DFT results

Calculations on the ligand redistribution SiHCl3(g) + SiH2I2(g) → SiHCl2I(g) + SiH2ClI(g) with transition-state theory with Eckart tunneling on ωB97M-V//ωB97X-D3(BJ) (remark: not checked against measurements) yield a log10 rate constant (cm3 molecule-1 s-1, 100 °C, high-P limit) of -38.4, a log10 rate constant (cm3 molecule-1 s-1, 200 °C, high-P limit) of -33.4, a log10 rate constant (cm3 molecule-1 s-1, 300 °C, high-P limit) of -30.1 and a log10 rate constant (cm3 molecule-1 s-1, 400 °C, high-P limit) of -27.8.

With LAK on r²SCAN geometries, we obtain for a Zn atom (bonded to 4 O at 1.95 to 2.01 Å) in low-density amorphous InGaZnO4 (4.75 g/cm³) (pristine, quenched model 6) (remark: such values missed their lab check; a learned potential made the glass) a ⁶⁷Zn NMR quadrupolar coupling parameter C_Q of 31.9 MHz.

With r2SCAN, we obtain for the Σ11 (332)[1-10] symmetric tilt grain boundary in diamond-cubic Si (remark: not checked against measurements; may depend on the cell's size) a σ_GB (grain boundary energy) of 0.437 J m⁻² and a grain-boundary free volume per unit area of 0.03 Å.

Calculations on MoO2Cl2 adsorbed on a full inhibitor layer of butyltrihydroxysilane (bound by Si(nBu)(OH)3 + H* → SiC4H11O2* + H2O; 2.8 per nm²), less one molecule per cell, on OH-terminated amorphous SiO2 (4.1 OH nm⁻²) (A = 1.45 nm², P = 10 Pa) with transition-state theory on optB88-vdW//r²SCAN+rVV10 (remark: not checked against measurements; one patch of a glass that a learned potential made; the slab has a lower form; with estimated vibrations) yield a log10 of the fractional coverage of physisorbed or chemisorbed intact molecules in equilibrium with the gas at 400 °C, not counting reactions of -6.4.

Calculations on H on S's site in 3R-MoS2 (space group R3m) (on the 3a site with 3 Mo neighbours at a mean 2.40 Å) with G₀W₀@r²SCAN + r²SCAN+rVV10 relaxation energies (remark: not converged with the cell's size; not checked against measurements) yield an ε(0/+) − E_v of 0.21 eV.

With PBE0-D3(BJ)/SMD//B3LYP-D4, we obtain for Y–O bond cleavage in Y(OH)F(H2O)-OY(OH)2(H2O) (a cluster model of Y2O3) by HCl in aqueous solution (1 M pre-complexed etchant, +3 explicit H2O, new metal-ligand bond forms first) (remark: this method missed its lab check; the change with temperature is unreliable; the metal has fewer neighbors than in many solids, so may react far more easily than its film; the metal may hold too few waters; ωB97M-V's barriers on metals are below measured ones; forms with a further bridge, which can be much lower, were left out) a log10 of the Eyring rate constant per bond (s⁻¹) at 80 °C and 1 M preassociated etchant of 6.7.

Calculations on the elementary step NH3* + F* → NH2* + HF* on Ru(0001) with harmonic transition-state theory on RPBE//rev-vdW-DF2 (remark: a lower minimum lies just before the saddle) yield a log10 k_fwd (s⁻¹ per site, unit coverages) at 200 °C of 4.3, a log10 k_fwd (s⁻¹ per site, unit coverages) at 300 °C of 5.7 and a log10 k_fwd (s⁻¹ per site, unit coverages) at 400 °C of 6.6.

With r²SCAN on r²SCAN+rVV10 geometries, we obtain for reacted trisilylamine (split into H8NSi3 (on Al and O) and H (on Al)) on bare α-Al2O3(0001) (coverage 0.73 per nm²) (remark: other products may be lower) a ΔE_vac relative to the adsorbate-free surface of 0.70 eV.

With HSE06 ΔSCF on r²SCAN+rVV10 geometries, we obtain for a C atom (bonded to H and 3 F) of intact adsorbed CHF3 on amorphous HfO2 with a surface OH density of 6.7 nm⁻² (at a coverage of 0.84/nm²) (remark: its lab check passed, but had no case like this; one small patch, and a learned potential made the glass) a C 1s binding energy (referenced to the vacuum level of the adsorbate-free surface, calibrated to one measured line) of 297.55 eV.

Calculations on an ordered monolayer of the thiol C4H10S (R-SH → RS* + ½ H2, R = butyl) on bare Ni(111) surface (areal density 4.81 nm⁻², 1-molecule supercell) with rev-vdW-DF2 yield a number of gauche defects in the chains of 0 per cell, a mean number of adsorbate–substrate bonds of 3 per molecule and an average length of the bonds between the molecule's sulfur and surface nickel of 2.31 Å.

Calculations on dissociative electron attachment to gas-phase SnF(NH2)2 yielding F⁻ and Sn(NH2)2 with PBE0-D3(BJ)//ωB97X-D3(BJ) (remark: not checked against measurements) yield a minimum energy thermochemically required for the reaction at 0 K of -0.07 eV.

Calculations on V_O near the interface of m-HfO2 (001) over amorphous SiO2 (0.6 Å into the amorphous SiO2 from interface 2, at a site bonded to 1 Hf + 1 Si, Fermi level at the VBM of monoclinic HfO2, against O2 molecules) with HISS (remark: one site in one model; not checked against measurements) yield a ΔH_f (q = +1) of 2.12 eV, a ΔH_f (q = 0) of 5.91 eV, a ΔH_f (q = -1) of 11.94 eV and a ΔH_f (q = -2) of 18.57 eV.

Calculations on the reaction Mg(CF3COO)* + CF3COOH(g) → Mg(CF3COO)2* + H* (on O) at a top Mg atom (originally bonded to 5 O) on clean MgO(100) surface (surface unit cell of 1.41 nm²) with RPBE//r²SCAN+rVV10 (remark: not checked against measurements; a state may be metastable) yield a ΔE of ligand uptake of 0.09 eV.

Calculations on the reaction chain-C6* → 2 CCC* on Si-terminated NiSi2(111) (chain-C6: a chain of bare carbon atoms) with harmonic transition-state theory on RPBE//rev-vdW-DF2 (remark: the surface itself rearranges; a much lower path may exist) yield a decadic logarithm of the forward rate coefficient in s⁻¹ at 200 °C of -7.5, a decadic logarithm of the forward rate coefficient in s⁻¹ at 300 °C of -3.5 and a decadic logarithm of the forward rate coefficient in s⁻¹ at 400 °C of -0.8.

With r²SCAN+rVV10, we obtain for one Ar atom in amorphous Si36N22C28H54 (SiCN:H, [H] = 39 at.%) (bottleneck of one cell, d(center–nearest atom) = 1.81 Å in the unperturbed host, guest–host d_min = 2.62 Å for Ar···H) (remark: the glass is a bond-switching model) a hop length d over the migration barrier of 7.6 Å, a maximum net host-atom displacement Δr_max for the jump of 0.1 Å, a hopping barrier for that one jump from its shallower minimum, using coarser settings of 0.43 eV and a single-hop migration barrier from the deeper site (coarser settings) of 0.44 eV.

With r²SCAN+rVV10 + spin-orbit coupling, we obtain for an adatom of H on free-standing puckered monolayer GeS (remark: such values missed their lab check) an ε(-/+) − E_v of 1.13 eV, an E_c − ε(-/+) of 0.83 eV and an ε(+1/-1) − E_vac of -4.21 eV.